DFT results

According to r2SCAN with HSE06 band edges, V_Se in Cu2CdSnSe2S2 (#42) (at the defect's most favorable μ limit) (remark: further charges may be stable) has a defect formation energy ΔH_D,q (q = 0, E_F = E_V) of 0.90 eV.

According to r2SCAN+rVV10, the (01-15) face of Bi2Ge3Te6 (#160) (top layer Ge, then Te, Te, Bi and Ge) has a vacuum work function of 4.52 eV.

According to r2SCAN, the (100) surface of L12 YPt3 (Pm-3m) (ending in 2 Pt over YPt) has a vacuum work function of 5.22 eV.

At the r2SCAN level, the (100) surface of LiZnPO4 (Pna21) (ending in LiZnO2 over O, from the bulk band edges) shows an ionization potential of 7.16 eV.

At the HSE06 level, the (110) face of CdZnGe2P4 (#82) (top layer CdGeP2, then P, from the bulk band edges) shows an electron affinity (EA) of 3.74 eV.

According to r2SCAN, a random alloy of La0.75Y0.25PtAl (Pnma) has an E_f of -1.15 eV per atom.

At the r2SCAN level, the (10-14) surface of HgCd2O3 (R-3m) (ending in O over Cd, from the bulk band edges) shows an ionization potential of 5.38 eV.

At the r2SCAN level, the (001) face of Pd5As (#12) (top layer half a layer of Pd, then Pd) shows a surface energy per unit area of 1.47 J/m².

At the r2SCAN with HSE06 band edges level, Fe_i in anatase TiO2 (#141) (at the defect's most favorable μ limit) (remark: further charges may be stable) shows a defect formation energy ΔH_D,q (q = +4, E_F = E_V) of -9.40 eV, a defect formation energy ΔH_D,q (q = +3, E_F = E_V) of -7.70 eV, a defect formation energy ΔH_D,q (q = +2, E_F = E_V) of -5.15 eV and a defect formation energy ΔH_D,q (q = +1, E_F = E_V) of -2.04 eV.

According to HSE06, F_O in La3BO3N2 (#62) (Wyckoff position 4c at (0.47, 0.25, 0.11)) has a (+1/0) level relative to the valence band maximum of 2.13 eV and a (+1/0) level's depth below the conduction band minimum of 0.01 eV.

According to r2SCAN with HSE06 band edges, O on F's site in YOF (P21/c) has a (0/-1) level relative to the valence band maximum of 1.35 eV and a (0/-1) level's depth below the conduction band minimum of 5.31 eV.

At the r2SCAN with HSE06 band edges level, Li_Ca in BaCaGa4O8 (#44) (at the defect's most favorable μ limit) shows a defect formation energy ΔH_D,q (q = +1, E_F = E_V) of 1.74 eV, a defect formation energy ΔH_D,q (q = 0, E_F = E_V) of 2.94 eV and a defect formation energy ΔH_D,q (q = -1, E_F = E_V) of 4.29 eV.

According to r2SCAN, the (100) face of Sc4GeS3 (#139) (top layer Sc4GeS3, then Sc4GeS3) has a tensile surface stress τ averaged over in-plane directions of 1.7 N/m.

According to r2SCAN, the (010) face of Ga2AlN3 (#44) (top layer GaN, then AlN, from the bulk band edges) has an electron affinity (EA) of 3.28 eV.

At the HSE06 level, Se_O in Tb3ONSe2 (#12) (remark: 4f levels left out) shows a (+2/0) level relative to the valence band maximum of 1.17 eV and a (+2/0) level's depth below the conduction band minimum of 1.77 eV.

According to r2SCAN+rVV10 with HSE06 band edges, F_O in C4H2Cl2N4O2 (#15) (at (0.02, 0.16, 0.08), Wyckoff 8f) has a ZPL position for hole capture by a center of charge -1 of 2.18 eV, a relaxation energy E_rel (hole capture, initial charge -1) of 0.76 eV, a mean phonon energy of the q → q + 1 hole-capture transition with q = -1 of 80 meV, a classical activation energy for non-radiative capture of a hole by the defect with charge -1 of 0.67 eV, a vertical emission energy for radiative hole capture by the -1 state of 1.43 eV and a free-to-bound emission linewidth at room temperature (hole capture in charge state -1) of 0.61 eV.